Within r2SCAN+rVV10, SiH(NMe2)3 adsorbed on Si(100)-(2×1), with one H on each dimer atom (non-dissociative adsorption, θ = 0.85 nm⁻²) is found to have a net Bader charge on the adsorbate of -0.01 e and a vacuum level shift on adsorption of 0.01 eV.

Within rev-vdW-DF2, Mo(N(CH3)2)4 adsorbed on Mo(110) precovered with 14.3 Si per nm² (in-plane cell area 1.75 nm²) (remark: includes a transfer of charge that depends on the cell, and is probably overstated) is found to have a net Bader charge on the adsorbate of 0.48 e, a work function change on adsorption of -1.64 eV and a highest harmonic wavenumber of the adsorbate of 3015 cm-1.

CH3CH2OH_ad on the ruthenium (0001) facet already bearing Cp ligands at a surface density of 1.9 nm⁻² (in-plane cell area 1.59 nm²) was studied in rev-vdW-DF2, where its net Bader charge on the adsorbate equals -0.04 e, its work function change on adsorption equals -0.25 eV and its highest harmonic wavenumber of the adsorbate equals 3279 cm-1.

Within rev-vdW-DF2, cyclo[CH(SiI)CHCHCHCH] in the adsorbed state on the (210) facet of TiSi terminated by silicon (Miller indices for b < c < a) is found to have a net Bader charge on the adsorbate of -0.51 e, a work function change on adsorption (one adsorbate per 0.97 nm²) of -0.32 eV and a highest harmonic wavenumber of the adsorbate of 3135 cm-1.

Within rev-vdW-DF2, O2 adsorbed on Ir(111) already carrying 9.7 O adatoms per square nanometre (in-plane cell area 1.03 nm²) (remark: the layer rearranges into a higher form than its reference, and a lower one may exist; the search may have missed a lower arrangement of the layer) is found to have a net Bader charge on the adsorbate of -0.62 e, a work function change on adsorption of 0.21 eV and a highest harmonic wavenumber of the adsorbate of 756 cm-1.

SiCl4/θ-TaN(0001), bare Ta termination (non-dissociative adsorption, θ = 1.12 nm⁻²) was studied in r2SCAN+rVV10 (remark: the surface is metastable, as it has a lower form; at best metastable, as a reacted form is lower in r2SCAN+rVV10), where its net Bader charge on the adsorbate equals -0.27 e and its work function change on adsorption equals -1.22 eV.

EtSH adsorbed on bare C54-TiSi2(001) (non-dissociative adsorption, θ = 0.64 nm⁻²) was studied in r2SCAN+rVV10 (remark: the thin slab distorts; the surface is metastable, as it has a lower form), where its net Bader charge on the adsorbate equals -0.03 e and its work function change on adsorption equals -0.47 eV.

RhCl(CO) adsorbed on Rh(111) already carrying 6.0 N adatoms per square nanometre (in-plane cell area 1.01 nm²) was studied in rev-vdW-DF2 (remark: the layer has a lower arrangement that the search missed), where its net Bader charge on the adsorbate equals 0.13 e, its work function change on adsorption equals -0.12 eV and its highest harmonic wavenumber of the adsorbate equals 2010 cm-1.

Within r2SCAN+rVV10, Al(iPr)3 adsorbed on bare Cu(111) (coverage 0.67 per nm², intact) (remark: some Bader basins are ill defined) is found to have a net Bader charge on the adsorbate of 0.21 e.

Within r2SCAN+rVV10, 1,2,4-triazole adsorbed on TiN(111), with a full layer of NH in the places of the next N (non-dissociative adsorption, θ = 1.08 nm⁻²) (remark: an idealized termination) is found to have a net Bader charge on the adsorbate of -0.03 e and a work function change on adsorption of 1.07 eV.

Within rev-vdW-DF2, CH3C(CH2)N(ads) on Al-terminated CuAl2(001), θ phase is found to have a net Bader charge on the adsorbate of -1.69 e, a work function change on adsorption (one adsorbate per 1.46 nm²) of -0.30 eV and a highest harmonic wavenumber of the adsorbate of 3084 cm-1.

Within r2SCAN+rVV10, adsorption structure of Br2 on bare, non-hydroxylated α-Al2O3(0001) (non-dissociative adsorption, θ = 0.73 nm⁻²) is found to have a net Bader charge on the adsorbate of -0.15 e and a vacuum level shift on adsorption of 0.10 eV.

Si(OEt)4 adsorbed on α-quartz SiO2(0001) with 9.7 geminal silanols per nm² (coverage 0.70 per nm², intact) was studied in r2SCAN+rVV10, where its net Bader charge on the adsorbate equals 0.06 e and its vacuum level shift on adsorption equals -0.87 eV.

Within rev-vdW-DF2, SiBrI adsorbed on the (10-12) facet of NbSi2 with Si as the terminating layer (remark: some starts fell apart, so it may be short-lived) is found to have a net Bader charge on the adsorbate of -0.31 e, a work function change on adsorption (one adsorbate per 1.53 nm²) of -0.10 eV and a highest harmonic wavenumber of the adsorbate of 440 cm-1.

SiH4 on H-covered Co(0001) (θ_H = 1 ML, fcc hollows) (non-dissociative adsorption, θ = 1.19 nm⁻²) was studied in r2SCAN+rVV10, where its net Bader charge on the adsorbate equals -0.01 e, its work function change on adsorption equals -0.03 eV and its magnitude of the adsorbate's Hirshfeld spin moment equals 0.00 μB.

Within r2SCAN+rVV10, NH3 on unpassivated amorphous HfO2 (non-dissociative adsorption, θ = 0.84 nm⁻²) (remark: one small patch, and a learned potential made the glass) is found to have a net Bader charge on the adsorbate of 0.09 e and a vacuum level shift on adsorption of -0.63 eV.

Within rev-vdW-DF2, Co(CH3C(O)CHC(CH2)O)(acac) adsorbed on Si-terminated CoSi2(111) (acac: acetylacetonate) is found to have a net Bader charge on the adsorbate of -2.25 e, a work function change on adsorption (one adsorbate per 1.49 nm²) of -1.40 eV and a highest harmonic wavenumber of the adsorbate of 3117 cm-1.

Within rev-vdW-DF2, Sc(cyclo[C(CH2)CHCHCHCH])(MeCp) adsorbed on Sc/Si-terminated ScSi(010) (axes c < a < b) is found to have a net Bader charge on the adsorbate of -0.73 e, a work function change on adsorption (one adsorbate per 1.6 nm²) of 0.02 eV and a highest harmonic wavenumber of the adsorbate of 3139 cm-1.